Computed values

Compound & Functional & Remark & Harmonic ΔG_ads at 200 °C, 10 Pa [eV] & Harmonic ΔG_ads at 300 °C, 10 Pa [eV] & Harmonic ΔG_ads at 400 °C, 10 Pa [eV] \\
\hline
Si-terminated (101̄1) slab of hexagonal MoSi₂ with adsorbed cyclic CH(SiI₃)CHCHCHCH & rev-vdW-DF2 & this method missed its lab check on binding energies & -0.04 & 0.28 & 0.60 \\
CH₃C(CH₂)CH₃(ads) on Mo(111) & optB88-vdW//rev-vdW-DF2 & the same calculation in rev-vdW-DF2 missed its lab check on binding energies & -0.07 & 0.20 & 0.46 \\
cyclo-CH₂CH₂CH₂CH₂CH₂_ads at the Ru(101̄1) surface & r²SCAN+rVV10//rev-vdW-DF2 & the same calculation in rev-vdW-DF2 missed its lab check on binding energies & 0.31 & 0.55 & 0.78 \\
C₂H₄(ads) on Rh(211) & r²SCAN+rVV10//rev-vdW-DF2 & the same calculation in rev-vdW-DF2 missed its lab check on binding energies; the slab's lower magnetic state isn't used & -0.69 & -0.45 & -0.22 \\
H₂O on N/Ti-terminated TiN(100) & rev-vdW-DF2 & this method missed its lab check on binding energies & 0.49 & 0.71 & 0.92 \\
CH₃NH₂/RhSi(011) (MnP-type, Si-terminated, axes b < a < c) & optB88-vdW//rev-vdW-DF2 & the same calculation in rev-vdW-DF2 missed its lab check on binding energies & -0.18 & 0.07 & 0.31 \\
cyclo[C(CCH2)CHCHCHCH] adsorbed on Al/Ir-terminated IrAl(110) & optB88-vdW//rev-vdW-DF2 & the same calculation in rev-vdW-DF2 missed its lab check on binding energies & -1.18 & -0.86 & -0.54 \\
SiCl₃CH₂CHCH₂ adsorbate on NiSi₂(111), Si-terminated & optB88-vdW//rev-vdW-DF2 & the same calculation in rev-vdW-DF2 missed its lab check on binding energies & 0.25 & 0.55 & 0.86 \\
O2 adsorbed on Sc/Si-terminated ScSi(010) (axes c < a < b) & r²SCAN+rVV10//rev-vdW-DF2 & the same calculation in rev-vdW-DF2 missed its lab check on binding energies; the program warned about an electronic state & -2.79 & -2.55 & -2.32 \\
SiH₃Cl(ads) on Si-terminated WSi₂(112), tetragonal phase & r²SCAN+rVV10//rev-vdW-DF2 & the same calculation in rev-vdW-DF2 missed its lab check on binding energies & 0.73 & 0.94 & 1.14 \\
Ir(CH2CHCHCH2)Cp adsorbed on Ir(111) & optB88-vdW//rev-vdW-DF2 & the same calculation in rev-vdW-DF2 missed its lab check on binding energies & 0.30 & 0.59 & 0.87 \\
Al(CH₃CH(CH₂)CH₃)2F adsorbed on the Al-terminated Al₃Ti(110) surface & rev-vdW-DF2 & this method missed its lab check on binding energies; some starts fell apart, so it may be short-lived & -0.13 & 0.17 & 0.46 \\
NO/PtSi(011), Si-terminated, axes b < a < c & rev-vdW-DF2 & this method missed its lab check on binding energies & -0.18 & 0.08 & 0.33 \\
NbBr5 adsorbed on Si-terminated NbSi2(10-12) & rev-vdW-DF2 & this method missed its lab check on binding energies; some starts fell apart, so it may be short-lived & -1.45 & -1.17 & -0.88 \\
CH₃I adspecies on the Si termination of C54 TiSi₂(111) & rev-vdW-DF2 & this method missed its lab check on binding energies & 0.56 & 0.78 & 1.00 \\
cyclo[CH(SiI3)CHCHCHCH] adsorbed on Si-terminated Mo3Si(110) & rev-vdW-DF2 & this method missed its lab check on binding energies & -0.90 & -0.61 & -0.32 \\
C₂H₆ adsorbate on RuAl(100), Al-terminated & optB88-vdW//rev-vdW-DF2 & the same calculation in rev-vdW-DF2 missed its lab check on binding energies & 0.68 & 0.86 & 1.03 \\
AlH₂Br adsorbate on Al₃Ta(110), Al-terminated & r²SCAN+rVV10//rev-vdW-DF2 & the same calculation in rev-vdW-DF2 missed its lab check on binding energies & -1.10 & -0.83 & -0.57 \\
SiI3CH3 adsorbed on Si-terminated TaSi2(10-12) & rev-vdW-DF2 & this method missed its lab check on binding energies & 0.68 & 0.95 & 1.22 \\
N₂(ads) on Ni(111) & r²SCAN+rVV10//rev-vdW-DF2 & the same calculation in rev-vdW-DF2 missed its lab check on binding energies & 0.50 & 0.71 & 0.92 \\
Al(CH3CH(CH2)CH3)2(CH3) adsorbed on Al-terminated γ-TiAl(110) & r²SCAN+rVV10//rev-vdW-DF2 & the same calculation in rev-vdW-DF2 missed its lab check on binding energies; the slab's lower magnetic state isn't used & 0.17 & 0.49 & 0.81 \\
OCHCHCO(ads) on Co(0001) & r²SCAN+rVV10//rev-vdW-DF2 & the same calculation in rev-vdW-DF2 missed its lab check on binding energies & -0.93 & -0.63 & -0.34 \\
CuI adsorbed on Cu(111) & RPBE//rev-vdW-DF2 & the same calculation in rev-vdW-DF2 missed its lab check on binding energies & -0.53 & -0.29 & -0.05 \\
SiClI3 adsorbed on Co/Si-terminated CoSi(100) & rev-vdW-DF2 & this method missed its lab check on binding energies; an adsorbate has partly split & -1.56 & -1.29 & -1.02 \\